With DFT (PBEsol), we obtain for the (100) facet of Ge1 O4 Sn1 in P-42_1m, no. 113 (thickness t = 4.6 Å) an E_vac − E_VBM of 8.17 eV.

With DFT (PBEsol), we obtain for Br1 Cd2 Cl1 H2 O2 in P3m1, no. 156 a formation enthalpy of -1.11 eV/atom.

With DFT (PBEsol), we obtain for a substitutional palladium impurity at the platinum site in Al3 Pt2 in P-3m1, no. 164 (substituted fraction x = 1/12) a D(E) averaged from about 0.4 eV below to about 0.4 eV above E_F of 0.193 states/eV per atom.

With DFT (PBEsol), we obtain for the (100) facet of Co1 Fe1 in Cmmm, no. 65 (thickness t = 6.9 Å) a work function Φ of 4.16 eV.

Calculations on Ge1 Pd4 Si3 in R3, no. 146 with PET-OMAD-S (machine-learned potential) yield a polycrystalline transverse sound velocity of 1.625 km/s and a θ_D from the mean sound velocity of 226.7 K.

With DFT (PBEsol), we obtain for a substitutional copper impurity at the iron site (next to 4 Co, 4 Fe and 4 Pt) in Co1 Fe5 Ni2 Pt2 in Pmm2, no. 25 (20% Cu doping) a D(E) averaged from about 0.4 eV below to about 0.4 eV above E_F of 0.882 states/eV per atom, a spin polarization ratio near the Fermi energy of -44.94 %, a net spin magnetisation per cell of 14.28 μB and a highest spin magnetic moment among all atomic sites of 2.829 μB.

With RPBE, we obtain for C1 Ge4 Pb1 Si3 Sn1 in Cm, no. 8 (remark: doubtful: it includes the strain energy of another functional's geometry) a formation enthalpy of 0.34 eV/atom.

Calculations on the neutral magnesium vacancy in a sheet of Cd1 Cl4 Mg1 (simulation box of 24 atoms) with HSE03 yield a calculated largest energy gap near the Fermi level of 5.258 eV, a calculated highest occupied to lowest unoccupied eigenvalue gap of 0.290 eV, a net spin magnetisation per cell of 2 μB and a highest spin magnetic moment among all atomic sites of 0.247 μB.

Calculations on the (100) surface of LaCuSb2 in P4/nmm (6.6 Å film) with DFT (PBE) (remark: doubtful) yield a D(E) averaged from about 0.2 eV below to about 0.2 eV above E_F of 0.533 states/eV per atom.

Calculations on Hg1 S8 Zn7 in Pm, no. 6 with DFT (PBE) yield an effective mass of electrons of 0.16 m_e.

With DFT-LDA, we obtain for Mg substituting for In in GaInN2 in R-3m (1 in 7) (remark: doubtful: it includes the strain energy of another functional's geometry) a ΔE_sub of -1.65 eV.

Calculations on a substitutional boron impurity at the carbon site (site 1 of 2) in C1 Ge2 Si3 in Cm, no. 8 (substituted fraction x = 1/6) with DFT (PBEsol) yield a D(E) averaged from about 0.4 eV below to about 0.4 eV above E_F of 0.095 states/eV per atom.

Calculations on a neutral H interstitial in BN in Fmm2 (24-atom cell) with rev-vdW-DF2 (remark: doubtful: the moment doesn't fit the electron count, so bands are partly filled on this k-mesh) yield a net spin magnetisation per cell of 0.594 μB and a highest spin magnetic moment among all atomic sites of 0.046 μB.

Calculations on the (100) facet of Te8 W1 Zr1 in P422, no. 89 (thickness t = 6.6 Å) with DFT (PBE) yield a D(E) averaged from about 0.2 eV below to about 0.2 eV above E_F of 0.739 states/eV per atom.

Calculations on the (110) facet of C2 Hf1 Ta1 in P4/mmm, no. 123 (thickness t = 9.0 Å) with DFT-LDA yield a work function Φ of 3.67 eV.

With DFT (PBE), we obtain for NiPdPt2Co4O8 in C2/m (remark: doubtful) a highest spin magnetic moment among all atomic sites of 0.510 μB.